SiBr$_{2}$I/C49-TiSi$_{2}$(021) (Si-terminated, a < c < b) | optB88-vdW//rev-vdW-DF2 (remark: the same calculation in rev-vdW-DF2 missed its lab check; the surface itself rearranges; a bond is so stretched that an adsorbate may be little more than its pieces; some starts fell apart, so it may be short-lived) | formation energy (against HBr(g), SiH4(g), HI(g) and H2(g)) -3.49 eV
acetylacetone (enol) adsorbed on bare monoclinic ZrO2(-111), coverage 0.75 per nm², reacted: split into C5H7O2 (on Zr) and H (on O), 1 O-H bond opened | RPBE-D3//r2SCAN+rVV10 (remark: other products may be lower) | reactive adsorption energy from the gas (negative if exothermic) -2.06 eV
gaseous SnClI2⁻, singlet, anion of: chlorodiiodotin | ωB97X-D3(BJ) | zero-point energy 0.054 eV
surface reaction HI* + Br* → HBr* + I* on the W(110) surface | RPBE//rev-vdW-DF2 (remark: not checked against measurements) | reaction energy (each species adsorbed separately) 0.00 eV
m-hafnium(IV) oxide, Sn–F complex (Sn$_\text{Hf}$–F$_\text{i}$), charge -3, atom: F with 3 Hf at 2.19 to 2.73 Å, 8 O at 2.33 to 2.82 Å and 1 Sn at 2.52 Å, part of the defect | HSE06 ΔSCF on r2SCAN geometries (remark: such values missed their lab check, which had only other elements) | core-level F 1s binding-energy shift (relative to F on O's site at charge +1) -2.62 eV
CHD* on Ir(111), chd: 1,3-cyclohexadiene | optB88-vdW//rev-vdW-DF2 (remark: the same calculation in rev-vdW-DF2 missed its lab check) | adsorption energy (negative if bound) -2.38 eV | formation energy (against CH4(g) and H2(g)) 4.12 eV
Ca-Hf co-doped wurtzite Al$_{0.67}$Sc$_{0.33}$N with 2.08% Ca and 2.08% Hf on the cation sites, cell and ions relaxed to zero stress, one Al$_{30}$Sc$_{16}$HfCaN$_{48}$ SQS cell, single ferroelectric domain | LDA (remark: the same calculation in r2SCAN+rVV10 missed its lab check) | piezoelectric constant d33 38.9 pm/V | piezoelectric constant d31 -13.7 pm/V | piezoelectric constant d15 -2.6 pm/V | piezoelectric constant d33,f of a clamped film (along c) 16.81 pm/V
rearranged form of α-cristobalite SiO2(101) with NH2, after replacing 4.9 NH2 per nm² by Cl, 1.63 nm^2 surface supercell | r2SCAN+rVV10 (remark: the surface is metastable, as it has a lower form) | shift of the vacuum level from the unmodified surface (against the potential deep in the slab) 2.12 eV
model native oxide of Mo: a-MoO$_{3}$, 4.1 OH nm⁻², reaction [C4H9O3P]H* + MoO2Cl2 → [C4H9O3P]MoO2Cl* + HCl at a full inhibitor layer of butylphosphonic acid (bound by BuPO3H2 + OH* → PC4H10O3* + H2O; 3.4 per nm²), 1.46 nm² supercell, gas pressure 10 Pa | transition-state theory on ωB97M-V//r2SCAN+rVV10 (remark: not checked against measurements; from a constrained structure, not a true saddle; one patch of a glass that a learned potential made; with estimated vibrations) | Arrhenius activation energy of the reaction from the adsorbed state (400 °C) 0.54 eV | log10 of the rate constant of the reaction from the adsorbed state in s⁻¹ (400 °C) 9.1 | log10 of the reaction probability per collision (400 °C) -3.7
4H-carborundum, Fe at an interstitial site, 4H structure, net charge -2 | r²SCAN | on-site force constant of Fe (softest direction) 22.6 eV/Å² | on-site force constant of Fe (intermediate direction) 22.6 eV/Å² | on-site force constant of Fe (stiffest direction) 23.3 eV/Å²
N occupying the oxygen site in amorphous 2:1:1 In-Ga-Zn oxide, original O-site coordination: 1 Zn + 3 In at 1.98, 2.07, 2.15 and 2.28 Å, respectively | HSE06 (relaxed in HSE06) (remark: a learned potential made the glass; not checked against measurements, and a related check on crystals missed; the RPA puts such levels lower in energy; one site in one model) | transition level below conduction band (+1/-1) 0.62 eV
wurtzite AlN alloyed with Ga at 8.33% of the cation sites, fully relaxed, one Al$_{44}$Ga$_{4}$N$_{48}$ SQS, uniform switching through the layered hexagonal (P6_3/mmc) structure | r2SCAN+rVV10 (remark: not checked against measurements) | switching barrier 256.7 meV per formula unit | energy of the reversed state relative to the start, with the dopants left in place 0.0 meV per formula unit